Cl1 Co1 I1 O2 Sr2 (I4mm) by DFT (r2SCAN) => ΔE_f -2.3 eV per atom